{"formula": "K₄Sm₃TbTe₈", "sg": "R-3m", "xc": "r2SCAN+rVV10", "remark": "4f levels left out", "computed E_g^SOC [eV]": 1.20}
{"formula": "MoIBr₃", "sg": "C2/m", "xc": "r2SCAN+U+rVV10", "computed E_g^SOC [eV]": 0.00}
{"formula": "Eu₂Sc₂Sn₂O", "sg": "I4/mmm", "xc": "r2SCAN meta-GGA", "computed E_g^SOC [eV]": 0.00}
{"formula": "ThScCBi", "sg": "P4/nmm", "xc": "HSE06 hybrid DFT", "computed E_g^SOC [eV]": 0.00}
{"formula": "TiNi₄Pt", "sg": "P6/mmm", "xc": "r2SCAN meta-GGA", "computed E_g^SOC [eV]": 0.00}
{"formula": "Nb₂Au", "sg": "I4/mmm", "xc": "r2SCAN meta-GGA", "computed E_g^SOC [eV]": 0.00}
{"formula": "RuPd₁₂Pt₃", "sg": "P4/mmm", "xc": "r2SCAN meta-GGA", "computed E_g^SOC [eV]": 0.00}
{"formula": "Mg₇Sn", "sg": "P-6m2", "xc": "r2SCAN meta-GGA", "computed E_g^SOC [eV]": 0.00}
{"formula": "PtAgSb", "sg": "F-43m", "xc": "HSE06 hybrid DFT", "computed E_g^SOC [eV]": 0.00}
{"formula": "CsNaIn₂Bi₂", "sg": "P-3m1", "xc": "HSE06 hybrid DFT", "computed E_g^SOC [eV]": 0.00}
{"formula": "V₂Pd₃Au₂", "sg": "P-1", "xc": "r2SCAN meta-GGA", "computed E_g^SOC [eV]": 0.00}
{"formula": "UGeSe", "sg": "I4/mmm", "xc": "r2SCAN meta-GGA", "computed E_g^SOC [eV]": 0.00}
{"formula": "CaMgAu2", "sg": "P4/mmm", "xc": "r2SCAN meta-GGA", "computed E_g^SOC [eV]": 0.00}
{"formula": "FeCo4Pt3", "sg": "Immm", "xc": "r2SCAN meta-GGA", "computed E_g^SOC [eV]": 0.00}
{"formula": "Mg3HfRh4", "sg": "R-3m", "xc": "r2SCAN meta-GGA", "computed E_g^SOC [eV]": 0.00}
{"formula": "Hf₄AgN₂", "sg": "Cmcm", "xc": "r2SCAN meta-GGA", "computed E_g^SOC [eV]": 0.00}
{"formula": "Ba₅Pt₂GaO₁₁", "sg": "Pnma", "xc": "r2SCAN meta-GGA", "computed E_g^SOC [eV]": 0.00}
{"formula": "Cs₄LaAc₃S₈", "sg": "R-3m", "xc": "HSE06 hybrid DFT", "computed E_g^SOC [eV]": 3.42}
{"formula": "SnNbSe2", "sg": "P63/mmc", "xc": "HSE06 hybrid DFT", "computed E_g^SOC [eV]": 0.00}
{"formula": "SrEu₂SbI₃", "sg": "P4/mmm", "xc": "r2SCAN+rVV10", "computed E_g^SOC [eV]": 0.00}
{"formula": "AcRu₂B₂", "sg": "Fddd", "xc": "r2SCAN meta-GGA", "computed E_g^SOC [eV]": 0.00}
{"formula": "Y6Rh2AsTe3", "sg": "C2/m", "xc": "r2SCAN+rVV10", "computed E_g^SOC [eV]": 0.00}
{"formula": "Ag₄HfF₁₀", "sg": "I4/m", "xc": "r2SCAN meta-GGA", "computed E_g^SOC [eV]": 0.00}
{"formula": "HfNb2Zn", "sg": "P4/mmm", "xc": "r2SCAN meta-GGA", "computed E_g^SOC [eV]": 0.00}